DFT results

1. monoclinic ZnN₆ (C2), -3% biaxial strain in the (001) plane: AM05 (remark: doubtful) mean electron mass 1.50 m_e
2. orthorhombic CdK₂SiTe₄ (Fmm2): PET-OMAD-S (machine-learned potential) volume 31.6 Å³/atom
3. hexagonal LiSrP (P6₃/mmc), on the lattice of SrLiAs: PBEsol shear modulus (Hill average) 32.20 GPa, Young's modulus (Hill average) 74.07 GPa, elastic constant C11 84.51 GPa, elastic constant C12 15.12 GPa, elastic constant C13 15.34 GPa
4. orthorhombic W₂VSi₆ (Immm): r2SCAN volume 13.2 Å³/atom
5. monoclinic C₂₀H₈N₂S₄ (P2₁/c), at 0.5 GPa: HSE06+D3 longest distance from H to its first shell of neighbours 1.081 Å, change in volume -3.908 %
6. triclinic C₁₄H₄Te₁₂ (P1̄), at 4.5 GPa: r2SCAN+D3(BJ) density of states within about 0.4 eV of the Fermi level 0.102 states/eV per atom
7. monoclinic CrRu₃Ta₂N₆ (C2/m): BEEF-vdW density of states within about 0.4 eV of the Fermi level 0.778 states/eV per atom
8. hexagonal CsCdCO₃H (P6̄m2): r2SCAN+D3(BJ) calculated band gap 1.21 eV